Relaxed structures from a DFT study of a vacancy of Hf in HfZrO4 (Pc)

They can include metastable forms and reference structures, such as a clean host or a free molecule. Learned potentials proposed many of the starting structures, and made any amorphous part.

A periodic cell (Hf23O96Zr24, charge -3, net moment 1 μB), relaxed in HSE06:
143
Lattice="-5.2731 -10.1022 5.0861 -5.25 5.0511 -10.1482 5.2808 -5.0511 -10.1641" pbc="T T T"
Zr -0.145 -1.174 -17.762
O -1.394 -4.88 -16.502
O -1.315 0.235 -16.484
O -0.698 -2.18 -15.963
O -3.287 -2.936 -15.874
Hf -2.44 -6.232 -15.239
Hf 0.174 -3.851 -15.234
Hf -2.472 -1.13 -15.232
O -3.811 -5.261 -13.957
O -1.185 -4.888 -13.984
O -1.162 0.164 -13.978
O -3.751 -0.3 -13.856
O -4.528 -7.94 -13.419
O -1.906 -7.248 -13.44
O -4.556 -2.894 -13.389
O 0.732 -2.856 -13.443
O -1.872 -2.221 -13.405
Zr -2.765 -8.93 -12.686
Zr -5.407 -6.255 -12.681
Zr -0.142 -6.244 -12.708
Zr -2.789 -3.856 -12.697
Zr 2.501 -3.861 -12.706
Zr -0.15 -1.177 -12.692
Zr -2.841 1.156 -12.702
O 1.237 -5.237 -11.453
O -3.997 -10.305 -11.411
O -1.374 -9.923 -11.416
O -4.029 -5.232 -11.417
O -1.392 -4.878 -11.447
O 3.857 -4.855 -11.412
O -4.03 -0.216 -11.36
O -1.396 0.182 -11.421
O -3.32 -7.917 -10.892
O -0.694 -7.25 -10.908
O 1.927 -2.85 -10.919
O -5.971 -2.189 -10.875
O -0.703 -2.181 -10.874
O -5.911 -7.213 -10.843
O -3.315 -2.878 -10.847
O -3.256 2.12 -10.69
Hf -2.43 -6.227 -10.155
Hf -5.082 -3.863 -10.163
Hf 0.192 -3.888 -10.188
Hf -5.057 1.196 -10.153
Hf -2.426 -11.275 -10.15
Hf -5.063 -8.931 -10.148
Hf 0.223 -8.902 -10.139
Hf 2.812 -6.218 -10.14
Hf -2.441 -1.172 -10.148
O -3.795 -10.266 -8.889
O -1.162 -9.937 -8.897
O -3.827 -5.25 -8.895
O 1.411 -5.198 -8.945
O -1.193 -4.857 -8.934
O 4.082 -4.889 -8.891
O -6.457 -4.847 -8.873
O -3.811 -0.19 -8.85
O -6.437 0.182 -8.875
O -1.173 0.192 -8.891
O -1.906 -7.264 -8.401
O -7.198 -7.244 -8.358
O 0.714 -2.847 -8.418
O -1.917 -12.266 -8.341
O -4.556 -7.925 -8.33
O 0.711 -7.918 -8.322
O 3.331 -7.223 -8.321
O -4.562 -2.867 -8.35
O -7.194 -2.178 -8.327
O -1.9 -2.177 -8.325
O -4.562 2.159 -8.277
Zr -0.093 -1.178 -7.679
Zr -0.136 -11.285 -7.618
Zr -2.763 -8.898 -7.604
Zr 2.475 -8.899 -7.593
Zr -5.433 -6.237 -7.624
Zr -8.055 -3.885 -7.611
Zr -2.773 -3.893 -7.628
Zr -5.412 -1.182 -7.614
Zr -2.79 1.187 -7.607
Zr -0.128 -6.163 -7.545
Zr 2.428 -3.869 -7.54
O 1.425 -5.432 -6.456
O -1.538 -5.008 -6.471
O -4.104 -5.207 -6.354
O -4.04 -10.282 -6.343
O 1.222 -10.304 -6.339
O -1.403 -9.933 -6.344
O -9.303 -5.249 -6.318
O -6.699 -4.873 -6.333
O -4.058 -0.18 -6.317
O -1.412 0.126 -6.325
O 1.986 -2.743 -5.966
O -0.699 -12.311 -5.823
O -3.344 -7.901 -5.812
O -0.696 -7.264 -5.79
O -5.969 -7.227 -5.79
O -8.61 -2.87 -5.791
O -3.311 -2.875 -5.786
O -5.973 -2.196 -5.801
O -3.325 2.172 -5.775
O -0.67 -1.876 -5.737
Hf 0.171 -13.998 -5.071
Hf -2.428 -11.301 -5.072
Hf -5.072 -8.914 -5.094
Hf 0.19 -8.92 -5.052
Hf -2.425 -6.185 -5.069
Hf -5.101 -3.889 -5.08
Hf -7.718 -6.241 -5.049
Hf -2.529 -1.18 -5.018
O -3.808 -10.275 -3.825
O -1.185 -9.945 -3.812
O -3.899 -5.261 -3.825
O -9.097 -5.243 -3.79
O -6.476 -4.87 -3.801
O -1.352 -4.913 -3.76
O -3.868 -0.16 -3.798
O -1.243 0.223 -3.81
O -1.882 -12.312 -3.317
O -4.564 -7.927 -3.268
O -1.901 -7.282 -3.291
O -4.548 -2.868 -3.294
O -7.191 -7.215 -3.21
O -1.974 -2.137 -3.214
O 0.702 -2.901 -2.827
Zr -0.15 -6.135 -2.62
Zr -2.756 -3.911 -2.58
Zr -2.77 -8.907 -2.529
Zr -5.409 -6.237 -2.527
Zr -0.179 -1.221 -2.516
O -4.056 -10.223 -1.294
O -1.416 -9.927 -1.268
O -4.022 -5.232 -1.264
O -1.385 -4.838 -1.244
O -3.35 -7.893 -0.709
O -5.981 -7.264 -0.714
O -3.338 -2.86 -0.695
O -0.708 -2.139 -0.613
Hf -2.476 -11.312 -0.014
Hf -5.095 -8.949 0.014
Hf -2.427 -6.221 0
O -3.859 -10.305 1.263
O -3.819 -5.227 1.277
O -4.568 -7.932 1.815

A periodic cell (Hf23O96Zr24, charge -4), relaxed in HSE06:
143
Lattice="-5.2731 -10.1022 5.0861 -5.25 5.0511 -10.1482 5.2808 -5.0511 -10.1641" pbc="T T T"
Zr -0.147 -1.192 -17.753
O -1.187 -4.69 -16.61
O -1.4 0.196 -16.477
O -0.661 -2.129 -15.884
Hf 0.161 -3.927 -15.241
Hf -2.424 -1.189 -15.199
O -3.807 -0.145 -13.964
O -3.984 -5.179 -13.905
O -1.12 -4.761 -13.867
O -1.183 0.188 -13.938
O -4.519 -2.801 -13.451
O -4.58 -7.96 -13.36
O 0.745 -2.848 -13.399
O -1.926 -2.165 -13.39
O -1.916 -7.203 -12.967
Zr -2.772 -3.972 -12.777
Zr -2.791 -8.89 -12.651
Zr -5.381 -6.197 -12.73
Zr -0.208 -6.212 -12.703
Zr 2.482 -3.873 -12.695
Zr -0.159 -1.214 -12.684
Zr -2.774 1.186 -12.672
O -4.039 -10.291 -11.398
O -1.393 -9.918 -11.399
O -4.005 -5.268 -11.392
O 1.236 -5.237 -11.423
O 3.864 -4.873 -11.418
O -1.395 -4.838 -11.371
O -4.051 -0.191 -11.415
O -1.432 0.168 -11.397
O -3.324 -2.87 -10.908
O 1.912 -2.868 -10.876
O -5.966 -2.205 -10.918
O -3.338 2.164 -10.86
O -5.958 -7.239 -10.848
O -0.692 -2.18 -10.837
O -3.328 -7.968 -10.746
O -0.623 -7.18 -10.697
Hf -2.419 -6.249 -10.158
Hf -5.041 -3.868 -10.151
Hf 0.182 -3.897 -10.156
Hf -2.449 -11.289 -10.143
Hf -5.089 -8.925 -10.131
Hf 0.212 -8.918 -10.12
Hf 2.825 -6.241 -10.139
Hf -2.467 -1.209 -10.146
Hf -5.09 1.159 -10.135
O -3.824 -10.293 -8.87
O -1.186 -9.919 -8.871
O -3.794 -5.248 -8.876
O 1.444 -5.221 -8.89
O -6.392 -4.912 -8.907
O -1.185 -4.867 -8.862
O 4.052 -4.888 -8.873
O -3.812 -0.159 -8.892
O -6.473 0.147 -8.94
O -1.195 0.18 -8.876
O -1.93 -12.293 -8.354
O -4.488 -2.851 -8.407
O -7.17 -2.209 -8.432
O -4.587 -7.947 -8.295
O 0.736 -7.905 -8.349
O -7.2 -7.239 -8.332
O -1.945 -7.221 -8.286
O 3.343 -7.249 -8.328
O 0.715 -2.873 -8.335
O -1.905 -2.177 -8.33
O -4.556 2.181 -8.341
Zr -0.14 -11.277 -7.582
Zr -2.798 -8.924 -7.603
Zr -0.143 -6.257 -7.614
Zr -5.419 -6.233 -7.606
Zr -2.782 -3.871 -7.612
Zr 2.495 -3.864 -7.613
Zr -0.142 -1.18 -7.614
Zr -2.789 1.171 -7.601
Zr 2.506 -8.991 -7.536
Zr -8.063 -3.771 -7.492
Zr -5.475 -1.198 -7.545
O 1.073 -10.116 -6.466
O -4.079 -10.283 -6.324
O -1.49 -9.94 -6.335
O -9.322 -5.336 -6.308
O -4.045 -5.237 -6.343
O 1.224 -5.228 -6.345
O -6.693 -4.938 -6.342
O -1.398 -4.864 -6.337
O -3.966 -0.242 -6.33
O -1.379 0.19 -6.338
O -5.915 -2.346 -5.991
O -8.723 -2.957 -5.866
O -0.751 -12.285 -5.783
O -3.362 -7.912 -5.775
O 1.943 -7.894 -5.773
O -5.998 -7.266 -5.787
O -0.718 -7.242 -5.8
O -3.284 -2.899 -5.771
O 1.931 -2.849 -5.793
O -0.689 -2.18 -5.794
O -3.349 2.186 -5.808
Hf 0.222 -13.955 -5.069
Hf -2.481 -11.283 -5.071
Hf 0.192 -8.957 -5.063
Hf -5.109 -8.93 -5.065
Hf -7.746 -6.232 -5.061
Hf -2.445 -6.227 -5.084
Hf -5.105 -3.859 -5.087
Hf 0.192 -3.871 -5.083
Hf -2.445 -1.177 -5.078
O -3.864 -10.291 -3.797
O -1.278 -9.893 -3.826
O -3.83 -5.251 -3.805
O -9.116 -5.249 -3.794
O -6.483 -4.855 -3.802
O -1.196 -4.868 -3.829
O -3.811 -0.167 -3.82
O -1.186 0.176 -3.811
O -1.936 -12.273 -3.263
O -4.578 -7.923 -3.261
O -1.94 -7.222 -3.276
O -4.575 -2.855 -3.299
O 0.696 -2.868 -3.264
O -1.932 -2.179 -3.261
O -7.199 -7.233 -3.25
Zr -0.152 -6.236 -2.551
Zr -2.812 -3.859 -2.552
Zr -2.795 -8.917 -2.546
Zr -5.436 -6.221 -2.529
Zr -0.15 -1.176 -2.53
O -4.026 -10.29 -1.256
O -1.399 -9.911 -1.283
O -4.056 -5.226 -1.276
O -1.426 -4.863 -1.298
O -3.361 -7.904 -0.757
O -5.99 -7.245 -0.722
O -3.339 -2.867 -0.738
O -0.729 -2.206 -0.712
Hf -2.432 -11.254 0.017
Hf -5.068 -8.922 0.016
Hf -2.452 -6.219 -0.025
O -3.82 -5.241 1.242
O -3.82 -10.257 1.284
O -4.581 -7.893 1.771
